Calculated properties

* cubic SiC in F-43m, F interstitial at the perfect screw dislocation, Burgers vector 1/2⟨110⟩, line along ⟨110⟩, core structure: glide set, reconstructed with a double period, one defect per 12.3 Å of line: HSE06 on r2SCAN geometries (remark: the same calculation in r2SCAN missed its lab check in Si) segregation energy to the dislocation for charge state +1, sign chosen so that positive means attraction 6.11 eV
* cubic GaAs in F-43m, O substituting for As at an undissociated screw dislocation, Burgers vector 1/2⟨110⟩, line along ⟨110⟩, core structure: glide set, reconstructed with a double period, one defect per 16.0 Å of line: r²SCAN (remark: this method missed its lab check in Si) defect–dislocation binding energy at EF = EV + 0.14 eV, positive for attraction 1.47 eV, defect–dislocation binding energy at EF = EV + 0.79 eV, positive for attraction 2.42 eV
* Ta in Im-3m, Ag on Ta's site at the 1/2⟨111⟩ 71° mixed dislocation, Burgers vector 1/2⟨111⟩, line along ⟨111⟩, glide plane (110), one defect per 8.5 Å of line: PBEsol (remark: the same calculation in r2SCAN missed its lab check) binding energy to the dislocation (positive = attractive) 0.16 eV
* cubic Si in Fd-3m, Al interstitial at the 90° Shockley partial dislocation, Burgers vector 1/6⟨112⟩, line along ⟨110⟩, glide plane (111), core structure: glide set, with the single-period reconstruction, one defect per 15.4 Å of line: HSE06 on r2SCAN geometries (remark: the same calculation in r2SCAN missed its lab check; the clean core has a lower form, which was corrected for) defect–dislocation binding energy at EF = EV + 0.1 eV, positive for attraction 0.89 eV, defect–dislocation binding energy at EF = EV + 0.98 eV, positive for attraction 1.65 eV